Calculated properties

Q: What does r2SCAN + spin-orbit coupling give for AlB2-type CaGa2 [P6/mmm] (r2SCAN structure) (remark: the lattice has imaginary phonons at 295 K in one or more functionals)?
A: The areal ballistic conductance for transport normal to the (0001) plane is 0.459 ×10¹⁵ S/m², the areal ballistic conductance for transport normal to the (10-10) plane is 0.453 ×10¹⁵ S/m², the areal ballistic conductance for transport normal to the (11-20) plane is 0.456 ×10¹⁵ S/m² and the areal ballistic conductance for transport normal to the (10-11) plane is 0.458 ×10¹⁵ S/m².

Q: What does r2SCAN + spin-orbit coupling give for Heusler ScNi<sub>2</sub>In (remark: not checked against measurements)?
A: The areal ballistic conductance for transport normal to the (001) plane is 0.733 ×10¹⁵ S/m², the areal ballistic conductance for transport normal to the (110) plane is 0.818 ×10¹⁵ S/m², the areal ballistic conductance for transport normal to the (111) plane is 0.877 ×10¹⁵ S/m² and the average Sharvin conductance per unit area over all plane orientations is 0.814 ×10¹⁵ S/m².

Task: estimate the LAK result for CrGa<sub>4</sub> [No. 229] (r2SCAN lattice parameters and atomic positions).
Answer: areal ballistic conductance for transport normal to the (001) plane 0.0635 ×10¹⁵ S/m², areal ballistic conductance for transport normal to the (110) plane 0.0636 ×10¹⁵ S/m² and areal ballistic conductance for transport normal to the (111) plane 0.0654 ×10¹⁵ S/m²

Q: What does DFT-HSE06 give for YIrGe<sub>2</sub> [No. 71] (r²SCAN geometry, a < b < c setting)?
A: The areal ballistic conductance for transport normal to the (001) plane is 0.186 ×10¹⁵ S/m², the areal ballistic conductance for transport normal to the (100) plane is 0.422 ×10¹⁵ S/m², the areal ballistic conductance for transport normal to the (010) plane is 0.175 ×10¹⁵ S/m², the areal ballistic conductance for transport normal to the (110) plane is 0.396 ×10¹⁵ S/m², the areal ballistic conductance for transport normal to the (101) plane is 0.418 ×10¹⁵ S/m² and the areal ballistic conductance for transport normal to the (011) plane is 0.182 ×10¹⁵ S/m².

Task: estimate the r2SCAN + spin-orbit coupling result for SrPdSi [No. 198] (r2SCAN lattice parameters and atomic positions).
Answer: areal ballistic conductance for transport normal to the (001) plane 0.171 ×10¹⁵ S/m², areal ballistic conductance for transport normal to the (110) plane 0.183 ×10¹⁵ S/m² and areal ballistic conductance for transport normal to the (111) plane 0.189 ×10¹⁵ S/m²

Q: What does DFT-PBEsol give for Li<sub>2</sub>Tl [No. 63] (at the r2SCAN equilibrium geometry, lattice constants ordered a < c < b)?
A: The areal ballistic conductance for transport normal to the (001) plane is 0.612 ×10¹⁵ S/m², the areal ballistic conductance for transport normal to the (100) plane is 0.491 ×10¹⁵ S/m², the areal ballistic conductance for transport normal to the (010) plane is 0.411 ×10¹⁵ S/m², the areal ballistic conductance for transport normal to the (110) plane is 0.495 ×10¹⁵ S/m², the areal ballistic conductance for transport normal to the (101) plane is 0.556 ×10¹⁵ S/m² and the areal ballistic conductance for transport normal to the (011) plane is 0.591 ×10¹⁵ S/m².

Q: What does DFT-HSE06 give for Hf<sub>3</sub>Au<sub>2</sub>Al [No. 227] (r2SCAN lattice parameters and atomic positions)?
A: The areal ballistic conductance for transport normal to the (001) plane is 0.240 ×10¹⁵ S/m², the areal ballistic conductance for transport normal to the (110) plane is 0.240 ×10¹⁵ S/m² and the areal ballistic conductance for transport normal to the (111) plane is 0.239 ×10¹⁵ S/m².

Q: What does DFT-HSE06 give for MgZn2-type KAu<sub>2</sub> (r2SCAN lattice parameters and atomic positions)?
A: The areal ballistic conductance for transport normal to the (0001) plane is 0.311 ×10¹⁵ S/m², the areal ballistic conductance for transport normal to the (10-10) plane is 0.330 ×10¹⁵ S/m², the areal ballistic conductance for transport normal to the (11-20) plane is 0.344 ×10¹⁵ S/m² and the areal ballistic conductance for transport normal to the (10-11) plane is 0.376 ×10¹⁵ S/m².

Q: What does DFT-HSE06 give for MgZn2-type ScOs<sub>2</sub> (r2SCAN lattice parameters and atomic positions)?
A: The areal ballistic conductance for transport normal to the (0001) plane is 0.898 ×10¹⁵ S/m², the areal ballistic conductance for transport normal to the (10-10) plane is 0.431 ×10¹⁵ S/m², the areal ballistic conductance for transport normal to the (11-20) plane is 0.442 ×10¹⁵ S/m² and the areal ballistic conductance for transport normal to the (10-11) plane is 0.616 ×10¹⁵ S/m².

Q: What does LAK give for orthorhombic perovskite SrNbO<sub>3</sub> (at the r2SCAN equilibrium geometry, lattice constants ordered a < c < b)?
A: The areal ballistic conductance for transport normal to the (001) plane is 0.513 ×10¹⁵ S/m², the areal ballistic conductance for transport normal to the (100) plane is 0.519 ×10¹⁵ S/m², the areal ballistic conductance for transport normal to the (010) plane is 0.445 ×10¹⁵ S/m², the areal ballistic conductance for transport normal to the (110) plane is 0.533 ×10¹⁵ S/m², the areal ballistic conductance for transport normal to the (101) plane is 0.452 ×10¹⁵ S/m² and the areal ballistic conductance for transport normal to the (011) plane is 0.530 ×10¹⁵ S/m².

Task: estimate the DFT-PBEsol result for V<sub>3</sub>B<sub>2</sub> [No. 127] (r2SCAN lattice parameters and atomic positions).
Answer: areal ballistic conductance for transport normal to the (001) plane 0.713 ×10¹⁵ S/m², areal ballistic conductance for transport normal to the (100) plane 0.517 ×10¹⁵ S/m², areal ballistic conductance for transport normal to the (110) plane 0.502 ×10¹⁵ S/m², areal ballistic conductance for transport normal to the (101) plane 0.653 ×10¹⁵ S/m² and areal ballistic conductance for transport normal to the (111) plane 0.616 ×10¹⁵ S/m²

Task: estimate the DFT-HSE06 result for Au<sub>2</sub>TiAl [No. 225] (r2SCAN lattice parameters and atomic positions) (remark: the lattice has imaginary phonons at 295 K in one or more functionals).
Answer: areal ballistic conductance for transport normal to the (001) plane 0.527 ×10¹⁵ S/m², areal ballistic conductance for transport normal to the (110) plane 0.547 ×10¹⁵ S/m² and areal ballistic conductance for transport normal to the (111) plane 0.589 ×10¹⁵ S/m²

Task: estimate the DFT-PBEsol result for ScCd<sub>7</sub> [No. 63] (at the r2SCAN equilibrium geometry, lattice constants ordered a < c < b).
Answer: areal ballistic conductance for transport normal to the (111) plane 0.442 ×10¹⁵ S/m²

Task: estimate the LAK result for Ag3O [P-31m] (r2SCAN structure) (remark: it has a gap, or nearly one, in some functional, so may be no metal).
Answer: areal ballistic conductance for transport normal to the (0001) plane 0.0704 ×10¹⁵ S/m², areal ballistic conductance for transport normal to the (10-10) plane 0.0630 ×10¹⁵ S/m², areal ballistic conductance for transport normal to the (11-20) plane 0.0627 ×10¹⁵ S/m² and areal ballistic conductance for transport normal to the (10-11) plane 0.0661 ×10¹⁵ S/m²

Task: estimate the DFT-PBEsol result for HfNi<sub>4</sub>As<sub>2</sub> [No. 136] (r2SCAN lattice parameters and atomic positions).
Answer: areal ballistic conductance for transport normal to the (001) plane 0.734 ×10¹⁵ S/m², areal ballistic conductance for transport normal to the (100) plane 0.557 ×10¹⁵ S/m², areal ballistic conductance for transport normal to the (110) plane 0.556 ×10¹⁵ S/m², areal ballistic conductance for transport normal to the (101) plane 0.697 ×10¹⁵ S/m² and areal ballistic conductance for transport normal to the (111) plane 0.668 ×10¹⁵ S/m²

Q: What does DFT-r2SCAN give for RuSb [No. 62] (structure optimized with r2SCAN, axes chosen so that c > a > b)?
A: The areal ballistic conductance for transport normal to the (001) plane is 0.554 ×10¹⁵ S/m², the areal ballistic conductance for transport normal to the (100) plane is 0.537 ×10¹⁵ S/m², the areal ballistic conductance for transport normal to the (010) plane is 0.693 ×10¹⁵ S/m², the areal ballistic conductance for transport normal to the (110) plane is 0.681 ×10¹⁵ S/m², the areal ballistic conductance for transport normal to the (101) plane is 0.515 ×10¹⁵ S/m² and the areal ballistic conductance for transport normal to the (011) plane is 0.700 ×10¹⁵ S/m².

Task: estimate the DFT-PBEsol result for NbRh [No. 51] (r²SCAN geometry, b < c < a setting).
Answer: areal ballistic conductance for transport normal to the (001) plane 0.912 ×10¹⁵ S/m², areal ballistic conductance for transport normal to the (100) plane 0.719 ×10¹⁵ S/m², areal ballistic conductance for transport normal to the (010) plane 0.985 ×10¹⁵ S/m², areal ballistic conductance for transport normal to the (110) plane 0.991 ×10¹⁵ S/m², areal ballistic conductance for transport normal to the (101) plane 0.905 ×10¹⁵ S/m² and areal ballistic conductance for transport normal to the (011) plane 1.05 ×10¹⁵ S/m²

Q: What does DFT-PBEsol give for Bi<sub>2</sub>PdO<sub>4</sub> [No. 108] (r2SCAN lattice parameters and atomic positions) (remark: it has a gap, or nearly one, in some functional, so may be no metal)?
A: The areal ballistic conductance for transport normal to the (001) plane is 0.142 ×10¹⁵ S/m², the areal ballistic conductance for transport normal to the (100) plane is 0.130 ×10¹⁵ S/m², the areal ballistic conductance for transport normal to the (110) plane is 0.131 ×10¹⁵ S/m², the areal ballistic conductance for transport normal to the (101) plane is 0.146 ×10¹⁵ S/m² and the areal ballistic conductance for transport normal to the (111) plane is 0.148 ×10¹⁵ S/m².

Q: What does r2SCAN + spin-orbit coupling give for Lu<sub>2</sub>Ni<sub>2</sub>In [No. 65] (r2SCAN-optimized geometry with lattice parameters c < a < b)?
A: The areal ballistic conductance for transport normal to the (001) plane is 0.542 ×10¹⁵ S/m², the areal ballistic conductance for transport normal to the (100) plane is 0.623 ×10¹⁵ S/m², the areal ballistic conductance for transport normal to the (010) plane is 0.308 ×10¹⁵ S/m², the areal ballistic conductance for transport normal to the (110) plane is 0.615 ×10¹⁵ S/m², the areal ballistic conductance for transport normal to the (101) plane is 0.675 ×10¹⁵ S/m² and the areal ballistic conductance for transport normal to the (011) plane is 0.547 ×10¹⁵ S/m².

Q: What does DFT-PBEsol give for ZrW<sub>2</sub> [No. 227] (r2SCAN lattice parameters and atomic positions)?
A: The areal ballistic conductance for transport normal to the (001) plane is 0.500 ×10¹⁵ S/m², the areal ballistic conductance for transport normal to the (110) plane is 0.508 ×10¹⁵ S/m² and the areal ballistic conductance for transport normal to the (111) plane is 0.502 ×10¹⁵ S/m².

Q: What does r2SCAN + spin-orbit coupling give for Hf<sub>3</sub>Te<sub>2</sub> [No. 139] (r2SCAN lattice parameters and atomic positions) (remark: without dispersion, so weakly bound layers or chains may lie too far apart)?
A: The areal ballistic conductance for transport normal to the (001) plane is 0.0644 ×10¹⁵ S/m², the areal ballistic conductance for transport normal to the (100) plane is 0.342 ×10¹⁵ S/m², the areal ballistic conductance for transport normal to the (110) plane is 0.331 ×10¹⁵ S/m², the areal ballistic conductance for transport normal to the (101) plane is 0.336 ×10¹⁵ S/m² and the areal ballistic conductance for transport normal to the (111) plane is 0.328 ×10¹⁵ S/m².

Task: estimate the DFT-HSE06 result for FeB-type TiSi [Pnma] (r2SCAN structure, axes b < c < a).
Answer: areal ballistic conductance for transport normal to the (001) plane 0.205 ×10¹⁵ S/m², areal ballistic conductance for transport normal to the (100) plane 0.209 ×10¹⁵ S/m², areal ballistic conductance for transport normal to the (010) plane 0.224 ×10¹⁵ S/m², areal ballistic conductance for transport normal to the (110) plane 0.219 ×10¹⁵ S/m², areal ballistic conductance for transport normal to the (101) plane 0.213 ×10¹⁵ S/m² and areal ballistic conductance for transport normal to the (011) plane 0.223 ×10¹⁵ S/m²

Q: What does LAK give for ReCoB [Pnma] (r2SCAN structure, axes b < a < c)?
A: The areal ballistic conductance for transport normal to the (111) plane is 0.638 ×10¹⁵ S/m².

Q: What does r2SCAN + spin-orbit coupling give for ordered Mg<sub>0.75</sub>Hg<sub>0.25</sub> [No. 194] (r2SCAN lattice parameters and atomic positions)?
A: The areal ballistic conductance for transport normal to the (0001) plane is 0.324 ×10¹⁵ S/m², the areal ballistic conductance for transport normal to the (10-10) plane is 0.375 ×10¹⁵ S/m², the areal ballistic conductance for transport normal to the (11-20) plane is 0.377 ×10¹⁵ S/m² and the areal ballistic conductance for transport normal to the (10-11) plane is 0.361 ×10¹⁵ S/m².